DFT results

FeCoB2 in Pmn21, orthorhombic by DFT (PBEsol) → unit-cell parameter a 2.987 Å, cell length b 5.242 Å, lattice parameter c 3.932 Å, density ρ 7.357 g/cm3, average nearest-neighbour interatomic distance 1.954 Å
cubic SrTiO3 in Pm-3m by DFT (PBEsol) → unit-cell parameter a 3.896 Å, density ρ 5.153 g/cm3, average nearest-neighbour interatomic distance 2.109 Å, d_min(Sr–first shell) 2.755 Å, maximum first-shell Sr–neighbour separation r_max 2.755 Å; vs experiment: a = 3.905 Å (perovskite, 298 K), density 5.12 g/cm³ (293 K)
Li3N in P6/mmm by DFT (PBEsol) → unit-cell parameter a 3.609 Å, lattice parameter c 3.849 Å, density ρ 1.332 g/cm3, average nearest-neighbour interatomic distance 2.004 Å, d_min(N–first shell) 1.925 Å, maximum first-shell N–neighbour separation r_max 2.084 Å; vs experiment: a = 3.658 Å (hexagonal), density 1.27 g/cm³ (hexagonal, 298 K)
HfSnGe2O8 in I-4, tetragonal, -0.8% uniaxial strain along [001] by DFT (PBEsol) → unit-cell parameter a 4.843 Å, lattice parameter c 10.50 Å, density ρ 7.693 g/cm3, average nearest-neighbour interatomic distance 1.839 Å, d_min(Hf–first shell) 2.103 Å, maximum first-shell Hf–neighbour separation r_max 2.241 Å
ordered Bi2Se0.75S0.25 in P3m1, trigonal, +2.4% uniaxial strain along [0001] by DFT (PBE) → unit-cell parameter a 4.200 Å, lattice parameter c 24.93 Å, density ρ 8.461 g/cm3, average nearest-neighbour interatomic distance 3.027 Å, d_min(S–first shell) 2.913 Å, maximum first-shell S–neighbour separation r_max 3.261 Å
AuCu2 in I4/mmm, +1% uniaxial strain along [110] by DFT (PBEsol) → unit-cell parameter a 3.067 Å, density ρ 13.47 g/cm3, average nearest-neighbour interatomic distance 2.538 Å, d_min(Cu–first shell) 2.488 Å, mean lateral strain ε_lat -0.337 %
ReSTe in P-6m2, at 2 GPa by PBE+D3(BJ) → unit-cell parameter a 3.280 Å, lattice parameter c 12.48 Å, density ρ 9.876 g/cm3, average nearest-neighbour interatomic distance 2.549 Å, d_min(Re–first shell) 2.392 Å, maximum first-shell Re–neighbour separation r_max 2.706 Å
WAsBr in P-6m2, at 1.5 GPa by PBE+D3(BJ) → unit-cell parameter a 3.110 Å, lattice parameter c 13.41 Å, density ρ 10.01 g/cm3, average nearest-neighbour interatomic distance 2.622 Å, d_min(As–first shell) 2.595 Å, maximum first-shell As–neighbour separation r_max 2.595 Å
Ga5AlP6 in Pm, monoclinic, +3% biaxial strain in the (001) plane by DFT (PBEsol) → unit-cell parameter a 6.863 Å, cell length b 3.965 Å, lattice parameter c 9.299 Å, density ρ 3.684 g/cm3, average nearest-neighbour interatomic distance 2.361 Å, d_min(P–first shell) 2.357 Å
RuIrO4 in P21/c, -1.5% biaxial strain in the (001) plane by DFT (r2SCAN) → unit-cell parameter a 4.800 Å, cell length b 4.800 Å, lattice parameter c 4.938 Å, density ρ 10.43 g/cm3, average nearest-neighbour interatomic distance 1.972 Å, d_min(O–first shell) 1.966 Å
GeSi2N4 in Cc, monoclinic, -0.8% uniaxial strain along [010] by DFT (PBE) → unit-cell parameter a 6.607 Å, cell length b 9.318 Å, lattice parameter c 5.729 Å, density ρ 4.255 g/cm3, average nearest-neighbour interatomic distance 1.761 Å, d_min(Si–first shell) 1.727 Å
CoAl4 in C2/m, monoclinic, at 10 GPa by DFT (LDA) (remark: doubtful) → unit-cell parameter a 8.874 Å
L10 NiPd, P4/mmm order with 67% unlike pairs by DFT (PBEsol) → unit-cell parameter a 2.661 Å, lattice parameter c 10.67 Å, density ρ 10.89 g/cm3, average nearest-neighbour interatomic distance 2.589 Å
SmMn2Si2 in I4/mmm, -2% biaxial strain in the (001) plane by DFT (PBEsol) → unit-cell parameter a 3.800 Å, lattice parameter c 10.60 Å, density ρ 6.865 g/cm3, average nearest-neighbour interatomic distance 2.464 Å, d_min(Mn–first shell) 2.334 Å, maximum first-shell Mn–neighbour separation r_max 2.334 Å; vs experiment: unstrained SmMn2Si2 (ThCr2Si2 type, I4/mmm): a = 3.99, c = 10.509 Å (polycrystal, X-ray diffraction)
AgCuNiSn in Pmn21, orthorhombic by DFT (PBE) → unit-cell parameter a 4.455 Å, cell length b 4.646 Å, lattice parameter c 5.980 Å, density ρ 9.361 g/cm3, average nearest-neighbour interatomic distance 2.681 Å
SnBi2Sb2Te7 in P-3m1, trigonal, at 1 GPa by PBE+D3(BJ) → unit-cell parameter a 4.323 Å, lattice parameter c 23.39 Å, density ρ 7.341 g/cm3, average nearest-neighbour interatomic distance 3.060 Å, d_min(Te–first shell) 3.010 Å, maximum first-shell Te–neighbour separation r_max 3.229 Å